Relaxed structures from a DFT study of interstitial Fe in Al7BN8 (Cm)

They can include metastable forms and reference structures, such as a clean host or a free molecule. Learned potentials proposed many of the starting structures, and made any amorphous part.

A periodic cell (Al105B15FeN120, atomic moments summing to 2 μB), relaxed in r2SCAN:
241
Lattice="9.7746 -9.1373 5.2844 -9.7746 -9.1373 -5.2844 4.8652 -9.1373 -10.5552" pbc="T T T"
Al 0.039 -22.849 -13.121
Al 0.046 -19.79 -13.142
N -1.87 -19.684 -13.095
N -1.868 -16.874 -13.085
Al 0.049 -16.763 -13.14
Al -4.832 -16.736 -13.135
Al 0.049 -13.697 -13.14
N 0.791 -21.319 -12.286
B -2.442 -18.285 -12.284
N 0.637 -18.28 -12.289
N -4.245 -15.229 -12.257
Al -2.398 -15.23 -12.255
N 0.805 -15.229 -12.307
N 2.95 -21.313 -10.653
N -1.919 -18.296 -10.739
N 3 -15.229 -10.706
N -1.919 -12.162 -10.739
Al -0.015 -18.27 -10.57
Al -0.016 -12.188 -10.571
N 3.111 -24.366 -10.525
Al 0.104 -21.318 -10.53
Al 4.851 -21.322 -10.541
N 3.119 -18.293 -10.542
Al -4.912 -15.229 -10.543
N -1.755 -15.229 -10.521
Al 0.139 -15.23 -10.542
N 3.119 -12.165 -10.543
Al 4.851 -9.136 -10.542
Al -2.386 -16.769 -9.68
N 0.683 -16.779 -9.697
Al 2.535 -16.776 -9.68
Al -2.386 -13.688 -9.681
N 0.683 -13.68 -9.698
Al 2.535 -13.682 -9.68
N 5.475 -25.912 -9.629
Al 2.473 -22.875 -9.637
N 5.475 -22.821 -9.629
N 0.581 -19.767 -9.627
Al 2.467 -19.761 -9.633
N 5.48 -19.829 -9.63
N -4.288 -16.733 -9.622
N 5.433 -16.742 -9.623
N -4.288 -13.724 -9.623
N 5.433 -13.716 -9.623
N 0.581 -10.691 -9.627
Al 2.467 -10.697 -9.633
N 5.48 -10.629 -9.63
N -1.625 -17.031 -8.016
N -1.626 -13.427 -8.016
Al 4.943 -22.859 -7.85
Al 4.949 -19.79 -7.855
Al 9.82 -19.806 -7.857
Al 0.21 -16.859 -7.925
Al -5.003 -13.559 -7.929
Al 0.209 -13.598 -7.926
Al 4.949 -10.668 -7.855
Al -4.826 -10.649 -7.858
N 3.024 -22.975 -7.793
N 7.906 -22.722 -7.801
N 7.905 -19.911 -7.811
Al 0.047 -19.826 -7.847
N 3.039 -19.681 -7.793
N 3 -16.868 -7.794
Al 4.918 -16.764 -7.84
Al 9.814 -16.747 -7.837
N 7.896 -16.629 -7.79
N 7.896 -13.829 -7.79
Al 4.918 -13.694 -7.84
N 2.999 -13.589 -7.795
N -6.749 -10.776 -7.802
N 3.039 -10.777 -7.793
Al 0.047 -10.632 -7.848
N -1.871 -10.455 -7.783
N 3.024 -7.483 -7.793
B -3.384 -15.229 -7.095
Fe -1.698 -15.229 -7.075
N 0.648 -21.333 -6.989
Al 2.488 -21.325 -6.982
N 5.692 -21.322 -7.016
B 7.332 -21.31 -7
N 10.412 -21.316 -7.005
N 0.871 -18.329 -6.986
B 2.461 -18.318 -6.971
N 5.527 -18.275 -6.99
Al 7.368 -18.278 -6.976
N 10.565 -18.277 -7.002
N -4.729 -15.229 -7.032
N 0.548 -15.229 -6.997
Al 2.45 -15.229 -6.977
N 5.684 -15.229 -7.01
B 7.317 -15.229 -6.986
N 10.408 -15.229 -6.989
B -7.378 -12.169 -7.014
N -4.245 -12.185 -7.001
N 5.527 -12.183 -6.99
Al 7.368 -12.181 -6.975
Al -2.386 -12.109 -6.996
N 0.871 -12.129 -6.986
B 2.461 -12.139 -6.971
N -4.081 -9.127 -7.014
B -2.44 -9.125 -7.009
N 0.648 -9.124 -6.989
Al 2.488 -9.133 -6.982
N 5.692 -9.136 -7.016
N 3.003 -18.29 -5.391
N 12.725 -18.283 -5.369
N 7.846 -15.229 -5.395
N -6.82 -12.189 -5.406
N 3.003 -12.167 -5.391
N -1.925 -9.134 -5.395
N 2.957 -6.091 -5.384
N 3.124 -21.323 -5.253
Al 5.005 -21.314 -5.265
Al 4.889 -18.283 -5.268
N 3.107 -15.228 -5.258
Al 4.995 -15.228 -5.254
Al 9.748 -15.229 -5.27
Al -4.916 -12.186 -5.282
N -1.763 -12.188 -5.255
Al 4.889 -12.174 -5.268
N -6.642 -9.136 -5.257
Al -4.766 -9.136 -5.257
Al -0.032 -9.139 -5.279
N 3.124 -9.134 -5.254
Al 5.005 -9.143 -5.265
Al 0.089 -6.091 -5.264
Al 0.123 -18.278 -5.25
N 8.001 -18.27 -5.25
Al 9.878 -18.277 -5.246
Al 0.122 -12.18 -5.25
N 8.001 -12.188 -5.249
Al 0.086 -15.228 -5.148
N -1.745 -15.228 -5.011
N 0.602 -19.831 -4.353
Al 2.485 -19.83 -4.361
Al 7.382 -19.768 -4.359
Al 7.366 -16.78 -4.357
Al 2.526 -16.741 -4.351
N 10.366 -16.727 -4.35
Al 12.248 -16.721 -4.353
N -4.298 -13.689 -4.361
Al 2.526 -13.716 -4.351
Al 7.365 -13.678 -4.357
N 10.365 -13.732 -4.35
N -4.285 -10.695 -4.368
Al -2.402 -10.693 -4.365
Al 7.383 -10.69 -4.358
Al -7.284 -10.626 -4.374
N 0.602 -10.626 -4.353
Al 2.484 -10.627 -4.361
Al 2.43 -7.653 -4.392
Al -7.282 -7.644 -4.369
N -4.283 -7.589 -4.361
Al -2.404 -7.583 -4.365
N 0.568 -7.637 -4.367
N 0.568 -4.545 -4.367
Al 2.43 -4.529 -4.392
N 5.499 -19.78 -4.347
Al -2.396 -16.796 -4.305
N 0.667 -16.77 -4.327
N 5.481 -16.774 -4.35
Al -2.397 -13.661 -4.305
N 0.668 -13.687 -4.326
N 5.481 -13.682 -4.349
N 5.5 -10.677 -4.347
Al 0.066 -16.774 -2.566
Al 9.828 -16.756 -2.572
Al 4.952 -16.735 -2.566
Al 0.066 -13.684 -2.566
Al 4.952 -13.722 -2.566
Al 9.827 -13.701 -2.572
Al 0.051 -10.681 -2.578
Al 4.949 -10.67 -2.573
Al 4.771 -7.761 -2.644
Al 0.061 -7.605 -2.578
Al 0.061 -4.578 -2.578
N -1.858 -16.914 -2.47
N 7.912 -16.858 -2.515
N 3.043 -16.625 -2.508
N 3.043 -13.831 -2.508
N 7.912 -13.599 -2.515
N -1.858 -13.544 -2.47
N 7.904 -10.865 -2.498
N -1.858 -10.789 -2.523
N 3.026 -10.544 -2.518
N 2.921 -7.792 -2.542
N -1.854 -7.492 -2.525
N -1.853 -4.691 -2.525
N 2.921 -4.391 -2.541
N 0.652 -18.279 -1.699
Al 2.491 -18.269 -1.695
Al -2.388 -15.229 -1.698
N 0.812 -15.229 -1.735
B 2.451 -15.229 -1.715
N 5.536 -15.229 -1.705
Al 7.372 -15.229 -1.695
N 10.581 -15.229 -1.727
B 12.211 -15.229 -1.712
B -2.432 -12.189 -1.703
N 0.652 -12.178 -1.699
Al 2.491 -12.188 -1.695
N 5.693 -12.192 -1.729
B 7.335 -12.195 -1.724
N 0.787 -9.153 -1.731
B 2.397 -9.151 -1.729
Al 7.389 -9.211 -1.711
Al -2.39 -9.142 -1.709
N 5.53 -9.134 -1.716
B -2.426 -6.092 -1.734
N 0.658 -6.092 -1.726
Al 2.501 -6.091 -1.702
Al -2.39 -3.041 -1.71
N 0.787 -3.029 -1.731
N 2.973 -15.229 -0.12
N 7.849 -12.186 -0.11
N 2.955 -9.132 -0.122
Al 0.124 -15.229 0.026
Al 4.873 -15.229 0.008
N 7.998 -15.229 0.03
N 3.133 -12.184 0.028
Al 5.009 -12.186 0.028
Al 9.742 -12.181 0.006
Al 0.115 -9.158 0.023
Al 4.859 -9.135 0.003
N 8.012 -9.132 0.03
Al 0.015 -6.092 -0.008
Al 0.115 -3.026 0.023
N 3 -6.092 0.08
Al 4.833 -6.092 0.152
Al 2.492 -13.677 0.916
N 5.492 -13.732 0.924
Al 7.371 -13.737 0.919
Al 2.491 -10.695 0.91
N 5.489 -10.626 0.917
Al 7.372 -10.627 0.919
Al 2.435 -7.606 0.942
N 5.476 -7.632 0.923
Al 2.435 -4.577 0.942
Al 9.825 -10.639 2.707
N 7.916 -10.532 2.762
B 7.342 -9.132 3.581

A periodic cell (Al105B15FeN120, charge -2, atomic moments summing to 2 μB), relaxed in r2SCAN with forces of up to 0.14 eV/Å left:
241
Lattice="9.7746 -9.1373 5.2844 -9.7746 -9.1373 -5.2844 4.8652 -9.1373 -10.5552" pbc="T T T"
Al 0.025 -19.781 -13.127
N -1.86 -16.812 -13.081
Al -4.837 -16.722 -13.138
Al 0.054 -16.748 -13.133
Al 0.055 -13.69 -13.136
N -1.886 -19.473 -13.045
N 0.889 -21.26 -12.259
N 0.645 -18.262 -12.277
B -2.437 -18.209 -12.305
N -4.244 -15.219 -12.272
Al -2.405 -15.209 -12.253
N 0.811 -15.219 -12.294
N 3.004 -21.309 -10.667
N -1.918 -18.245 -10.656
N 2.963 -15.221 -10.67
N -1.911 -12.197 -10.666
Al -0.023 -18.265 -10.558
N 3.124 -18.281 -10.551
Al -4.899 -15.224 -10.557
Al -0.015 -12.179 -10.554
N 3.125 -24.361 -10.535
Al 0.126 -21.311 -10.53
N -1.757 -15.219 -10.534
Al 0.119 -15.217 -10.536
Al 4.863 -15.223 -10.549
N 3.111 -12.157 -10.55
N 0.593 -16.769 -9.653
Al 2.465 -16.797 -9.661
N 5.466 -13.693 -9.684
N 5.487 -25.903 -9.631
Al 2.495 -22.865 -9.648
N 5.489 -22.816 -9.63
N 0.606 -19.759 -9.636
Al 2.487 -19.764 -9.647
N 5.499 -19.811 -9.631
N -4.271 -16.716 -9.64
Al -2.386 -16.704 -9.634
N 5.472 -16.73 -9.649
N -4.27 -13.732 -9.642
Al -2.386 -13.737 -9.634
N 0.608 -13.673 -9.645
Al 2.49 -13.646 -9.637
N 0.6 -10.678 -9.638
Al 2.477 -10.674 -9.649
N 5.499 -10.629 -9.638
N 8.29 -12.908 -8.275
N 8.053 -17.079 -7.982
Al 4.94 -22.856 -7.854
Al 0.058 -19.81 -7.859
Al 4.933 -19.813 -7.857
Al 4.862 -16.84 -7.884
Al 0.117 -16.723 -7.854
Al -4.812 -13.696 -7.867
Al 0.117 -13.729 -7.851
Al 4.997 -13.694 -7.858
Al -4.816 -10.671 -7.862
Al 0.064 -10.646 -7.858
Al 4.927 -10.636 -7.868
N 3.027 -22.976 -7.803
N 7.917 -22.736 -7.796
N 7.902 -20.034 -7.771
Al 9.817 -19.799 -7.842
N 3.019 -19.71 -7.814
N 2.952 -16.99 -7.835
N -1.82 -16.614 -7.801
N -1.818 -13.835 -7.799
N 3.018 -13.485 -7.816
N -6.735 -10.756 -7.845
N 3.024 -10.742 -7.817
N -1.85 -10.547 -7.79
N 3.026 -7.473 -7.801
B 7.698 -14.047 -7.7
N 0.644 -21.323 -6.992
Al 2.484 -21.333 -6.988
N 5.69 -21.341 -7.013
B 7.344 -21.341 -7.016
N 10.418 -21.317 -6.991
Al 7.362 -18.403 -6.972
N 0.79 -18.291 -7.015
B 2.413 -18.274 -7.037
N 5.516 -18.317 -6.985
N 10.622 -18.284 -6.995
N 5.004 -15.289 -6.999
N -4.038 -15.227 -7.035
B -2.392 -15.23 -7.01
N 0.763 -15.226 -7.008
Al 2.703 -15.23 -6.974
N 10.39 -15.205 -7
N -4.222 -12.183 -7.004
Al -2.378 -12.191 -6.983
N 0.812 -12.169 -7.019
B 2.446 -12.194 -7.035
B -7.309 -12.135 -7.037
N 5.531 -12.128 -6.998
N -4.077 -9.145 -6.995
B -2.43 -9.131 -6.967
N 0.649 -9.134 -6.986
Al 2.49 -9.122 -6.984
N 5.679 -9.098 -7.016
Fe 7.206 -15.494 -6.89
Al 7.355 -11.946 -6.948
N -6.799 -12.137 -5.55
N 2.958 -18.275 -5.399
N 12.767 -18.27 -5.391
N -1.83 -15.237 -5.431
N 2.967 -12.177 -5.396
N -1.914 -9.149 -5.361
N 2.972 -6.088 -5.41
N 3.129 -21.322 -5.266
Al 5.01 -21.325 -5.257
Al 0.121 -18.282 -5.261
Al 4.855 -18.279 -5.272
Al 9.881 -18.265 -5.253
Al 0.074 -15.231 -5.304
Al -4.897 -12.203 -5.282
N -1.729 -12.163 -5.263
Al 0.141 -12.165 -5.265
Al 4.862 -12.181 -5.283
Al -9.758 -9.131 -5.28
N -6.639 -9.13 -5.253
Al -0.013 -9.136 -5.272
N 3.135 -9.128 -5.26
Al 5.014 -9.123 -5.259
Al 0.115 -6.088 -5.265
N 8.001 -18.297 -5.231
Al 4.909 -15.24 -5.2
Al 9.743 -15.224 -5.237
N 8.022 -12.155 -5.245
Al -4.764 -9.143 -5.246
N 3.03 -15.227 -5.145
N 7.933 -15.279 -4.96
N 0.61 -19.826 -4.366
Al 2.489 -19.823 -4.387
N 5.493 -19.781 -4.355
Al -2.343 -16.768 -4.383
Al 12.268 -16.721 -4.363
N -4.154 -13.693 -4.428
Al -2.3 -13.691 -4.409
Al -2.402 -10.705 -4.352
N 5.496 -10.676 -4.36
Al -7.257 -10.637 -4.364
N 0.625 -10.623 -4.359
Al 2.503 -10.624 -4.374
Al -7.271 -7.634 -4.363
N -4.275 -7.585 -4.357
Al -2.393 -7.58 -4.361
N 0.607 -7.631 -4.362
Al 2.49 -7.641 -4.375
N 0.606 -4.544 -4.366
Al 2.488 -4.536 -4.38
Al 7.374 -19.788 -4.346
N 5.454 -16.8 -4.32
Al 7.342 -16.841 -4.261
N 0.59 -16.745 -4.344
Al 2.463 -16.739 -4.333
N 10.407 -16.74 -4.348
N 0.588 -13.71 -4.346
Al 2.465 -13.715 -4.335
N 5.465 -13.67 -4.349
Al 7.351 -13.667 -4.342
N 10.403 -13.709 -4.35
N -4.293 -10.699 -4.348
Al 7.378 -10.667 -4.34
Al 0.068 -16.758 -2.57
Al 9.829 -16.77 -2.58
Al 4.935 -16.748 -2.55
Al 0.069 -13.69 -2.57
Al 4.947 -13.706 -2.571
Al 9.819 -13.686 -2.584
Al -4.605 -13.612 -2.644
Al 0.09 -10.665 -2.585
Al 4.962 -10.642 -2.579
Al 0.078 -7.596 -2.58
Al 4.965 -7.617 -2.581
Al 0.078 -4.573 -2.583
N 3.045 -4.449 -2.559
N -1.839 -16.867 -2.52
N 3.024 -16.624 -2.487
N 3.032 -13.821 -2.494
N -1.843 -13.585 -2.524
N 7.901 -13.528 -2.475
N -1.82 -10.775 -2.521
N 7.922 -10.771 -2.509
N 3.047 -10.542 -2.535
N 3.048 -7.732 -2.546
N -1.841 -7.479 -2.52
N -1.841 -4.689 -2.521
N 7.909 -16.939 -2.436
N 0.827 -9.133 -1.75
N 0.81 -3.027 -1.765
N 0.661 -18.273 -1.715
Al 2.501 -18.275 -1.696
Al -2.39 -15.232 -1.703
N 0.822 -15.223 -1.731
B 2.454 -15.226 -1.707
N 5.539 -15.225 -1.711
Al 7.382 -15.225 -1.709
N 10.574 -15.225 -1.74
B 12.218 -15.227 -1.727
N 0.667 -12.176 -1.713
Al 2.508 -12.173 -1.695
N 5.698 -12.173 -1.722
B 7.34 -12.191 -1.704
B -2.398 -12.133 -1.688
Al -2.381 -9.132 -1.713
B 2.469 -9.141 -1.717
N 5.554 -9.129 -1.719
Al 7.397 -9.121 -1.7
B -2.427 -6.081 -1.713
N 0.669 -6.085 -1.718
Al 2.516 -6.093 -1.728
Al -2.384 -3.036 -1.714
N 2.979 -9.131 -0.186
N 2.984 -15.221 -0.111
N 7.857 -12.171 -0.092
Al 0.134 -15.222 0.021
Al 4.883 -15.224 0.006
N 8.012 -15.224 0.028
Al 0.025 -12.172 0.008
N 3.135 -12.172 0.034
Al 5.01 -12.17 0.031
Al 9.755 -12.181 0.007
Al 0.14 -9.135 0.008
Al 4.879 -9.108 0
N 8.026 -9.143 0.026
N 3.173 -6.078 -0.007
Al 5.056 -6.09 0.009
Al 0.115 -3.016 -0.004
Al 2.472 -4.534 0.754
Al 2.505 -13.668 0.921
N 5.499 -13.724 0.925
Al 7.38 -13.732 0.922
Al 2.516 -10.664 0.922
N 5.482 -10.616 0.93
Al 7.368 -10.614 0.923
Al 2.498 -7.576 0.918
N 5.567 -7.625 0.894
Al 9.844 -10.638 2.69
Al 4.994 -7.638 2.668
N 7.935 -10.53 2.756
B 7.351 -9.145 3.576

A periodic cell (Al105B15FeN120, charge -1, atomic moments summing to 1.1 μB), relaxed in r2SCAN:
241
Lattice="9.7746 -9.1373 5.2844 -9.7746 -9.1373 -5.2844 4.8652 -9.1373 -10.5552" pbc="T T T"
Al 0.045 -22.844 -13.124
Al 0.049 -19.783 -13.138
N -1.865 -19.683 -13.099
N -1.865 -16.868 -13.092
Al 0.052 -16.758 -13.136
Al -4.83 -16.733 -13.137
Al 0.051 -13.697 -13.136
N 0.79 -21.313 -12.283
B -2.439 -18.279 -12.277
N 0.639 -18.274 -12.281
N -4.244 -15.225 -12.26
Al -2.397 -15.228 -12.256
N 0.814 -15.228 -12.303
N -1.925 -18.285 -10.751
N -1.924 -12.166 -10.754
N 3.02 -15.23 -10.709
N 2.951 -21.307 -10.648
Al -0.022 -18.252 -10.559
Al -0.02 -12.197 -10.563
N 3.111 -24.363 -10.53
Al 0.104 -21.31 -10.528
Al 4.852 -21.319 -10.546
N 3.126 -18.288 -10.539
Al -4.909 -15.225 -10.543
N -1.747 -15.227 -10.532
Al 0.143 -15.226 -10.533
N 3.132 -12.161 -10.542
Al 4.853 -9.134 -10.545
N 0.696 -16.77 -9.692
Al 2.541 -16.77 -9.674
Al -2.384 -16.749 -9.652
Al -2.386 -13.701 -9.663
N 0.711 -13.679 -9.708
Al 2.553 -13.683 -9.684
N 5.476 -25.908 -9.633
Al 2.475 -22.871 -9.639
N 5.475 -22.819 -9.633
N 0.578 -19.758 -9.624
Al 2.465 -19.752 -9.631
N 5.485 -19.828 -9.632
N -4.292 -16.731 -9.628
N 5.447 -16.741 -9.622
N -4.293 -13.716 -9.63
N 5.446 -13.713 -9.624
N 0.58 -10.694 -9.625
Al 2.468 -10.7 -9.63
N 5.488 -10.624 -9.632
N -1.566 -13.322 -8.067
N -1.607 -17.121 -8.044
Al 4.944 -22.856 -7.852
Al 4.951 -19.787 -7.858
Al 9.823 -19.807 -7.854
Al 0.184 -16.842 -7.917
Al -4.985 -13.569 -7.921
Al 0.236 -13.585 -7.934
Al 4.956 -10.663 -7.857
Al -4.823 -10.647 -7.86
N 3.024 -22.971 -7.795
N 7.909 -22.723 -7.807
N 7.909 -19.907 -7.815
Al 0.039 -19.805 -7.843
N 3.044 -19.677 -7.796
N 3.016 -16.862 -7.795
Al 4.927 -16.76 -7.84
Al 9.818 -16.746 -7.837
N 7.901 -16.626 -7.785
N 7.902 -13.825 -7.786
Al 4.927 -13.691 -7.841
N 3.015 -13.587 -7.8
N -6.747 -10.768 -7.807
N 3.049 -10.771 -7.795
Al 0.04 -10.64 -7.845
N -1.877 -10.434 -7.771
N 3.025 -7.479 -7.794
B -3.374 -15.184 -7.167
Fe -1.694 -15.138 -7.186
N 0.648 -21.323 -6.993
Al 2.488 -21.318 -6.985
N 5.69 -21.318 -7.021
B 7.335 -21.308 -6.995
N 10.414 -21.317 -7
N 0.884 -18.316 -6.986
B 2.463 -18.308 -6.971
N 5.534 -18.273 -6.99
Al 7.374 -18.277 -6.974
N 10.564 -18.278 -6.998
N -4.74 -15.235 -7.031
N 0.568 -15.212 -7.013
Al 2.451 -15.224 -6.982
N 5.693 -15.225 -7.01
B 7.323 -15.226 -6.985
N 10.411 -15.226 -6.99
B -7.371 -12.167 -7.02
N -4.243 -12.177 -7.002
N 5.534 -12.178 -6.99
Al 7.374 -12.176 -6.974
Al -2.381 -12.111 -6.993
N 0.894 -12.12 -6.982
B 2.469 -12.131 -6.968
N -4.085 -9.121 -7.015
B -2.436 -9.125 -7.014
N 0.649 -9.125 -6.993
Al 2.49 -9.132 -6.984
N 5.692 -9.132 -7.021
N 3.011 -18.283 -5.39
N 12.727 -18.283 -5.362
N 7.853 -15.226 -5.394
N -6.815 -12.183 -5.407
N 3.013 -12.166 -5.39
N -1.922 -9.128 -5.39
N 2.96 -6.088 -5.384
N 3.126 -21.315 -5.258
Al 5.009 -21.31 -5.267
Al 0.12 -18.268 -5.256
Al 4.893 -18.28 -5.268
N 3.117 -15.225 -5.263
Al 4.999 -15.225 -5.256
Al 9.753 -15.226 -5.272
Al -4.911 -12.182 -5.284
Al 0.121 -12.184 -5.256
Al 4.895 -12.171 -5.267
N -6.641 -9.131 -5.262
Al -4.764 -9.131 -5.258
Al -0.029 -9.139 -5.28
N 3.128 -9.136 -5.258
Al 5.012 -9.139 -5.266
Al 0.095 -6.088 -5.264
N 8.003 -18.273 -5.246
Al 9.879 -18.279 -5.243
Al 0.036 -15.229 -5.185
N -1.762 -12.176 -5.25
N 8.002 -12.18 -5.245
N -1.762 -15.237 -4.952
N 0.606 -19.824 -4.356
Al 2.487 -19.822 -4.366
Al 7.387 -19.777 -4.353
N 5.488 -16.77 -4.352
Al 7.371 -16.778 -4.356
Al 2.519 -16.732 -4.361
N 10.368 -16.725 -4.351
Al 12.25 -16.718 -4.354
N -4.302 -13.681 -4.36
Al 2.518 -13.719 -4.361
N 5.488 -13.681 -4.35
Al 7.371 -13.674 -4.356
N 10.367 -13.727 -4.351
N -4.285 -10.688 -4.366
Al -2.401 -10.687 -4.363
Al 7.387 -10.675 -4.351
Al -7.276 -10.622 -4.377
N 0.605 -10.628 -4.356
Al 2.488 -10.628 -4.364
Al 2.44 -7.654 -4.391
Al -7.281 -7.641 -4.371
N -4.28 -7.586 -4.359
Al -2.399 -7.581 -4.363
N 0.576 -7.636 -4.37
N 0.576 -4.541 -4.369
Al 2.44 -4.522 -4.391
N 5.504 -19.777 -4.349
Al -2.398 -16.801 -4.309
N 0.665 -16.76 -4.341
Al -2.397 -13.664 -4.317
N 0.663 -13.694 -4.341
N 5.504 -10.673 -4.347
Al 0.059 -16.769 -2.583
Al 9.829 -16.754 -2.572
Al 4.951 -16.731 -2.57
Al 0.059 -13.683 -2.583
Al 4.95 -13.721 -2.569
Al 9.829 -13.695 -2.572
Al 0.053 -10.679 -2.581
Al 4.95 -10.668 -2.573
Al 4.791 -7.75 -2.635
Al 0.073 -7.602 -2.579
Al 0.073 -4.577 -2.578
N -1.864 -16.929 -2.459
N 7.916 -16.851 -2.517
N 3.041 -16.62 -2.515
N 3.04 -13.832 -2.515
N 7.915 -13.603 -2.516
N -1.864 -13.527 -2.465
N 7.896 -10.886 -2.486
N -1.856 -10.779 -2.521
N 3.027 -10.547 -2.522
N 2.929 -7.801 -2.542
N -1.844 -7.489 -2.524
N -1.844 -4.69 -2.522
N 2.93 -4.378 -2.542
N 0.651 -18.272 -1.705
Al 2.491 -18.264 -1.701
Al -2.385 -15.227 -1.709
N 0.807 -15.226 -1.742
B 2.448 -15.226 -1.724
N 5.537 -15.226 -1.706
Al 7.375 -15.227 -1.694
N 10.584 -15.225 -1.728
B 12.213 -15.225 -1.711
B -2.43 -12.189 -1.704
N 0.65 -12.181 -1.705
Al 2.49 -12.189 -1.7
N 5.69 -12.195 -1.729
B 7.338 -12.193 -1.729
N 0.79 -9.153 -1.733
Al 7.39 -9.214 -1.702
Al -2.387 -9.136 -1.704
B 2.403 -9.147 -1.735
N 5.529 -9.14 -1.713
B -2.416 -6.091 -1.731
N 0.679 -6.09 -1.728
Al 2.531 -6.09 -1.702
Al -2.387 -3.041 -1.706
N 0.793 -3.024 -1.734
N 2.972 -15.227 -0.125
N 7.852 -12.19 -0.104
N 2.958 -9.132 -0.122
Al 0.124 -15.226 0.02
Al 4.874 -15.227 0.008
N 8.002 -15.227 0.031
N 3.132 -12.185 0.023
Al 5.01 -12.186 0.027
Al 9.745 -12.176 0.004
Al 0.122 -9.154 0.023
Al 4.862 -9.137 0.004
N 8.012 -9.144 0.039
Al 0.034 -6.091 -0.011
Al 0.126 -3.023 0.022
N 3.014 -6.089 0.086
Al 4.86 -6.092 0.134
Al 2.493 -13.675 0.914
N 5.495 -13.732 0.926
Al 7.375 -13.736 0.923
Al 2.495 -10.693 0.908
N 5.49 -10.631 0.92
Al 7.373 -10.632 0.923
Al 2.45 -7.603 0.942
N 5.472 -7.639 0.927
Al 2.45 -4.575 0.942
Al 9.828 -10.636 2.703
N 7.919 -10.536 2.764
B 7.346 -9.127 3.584
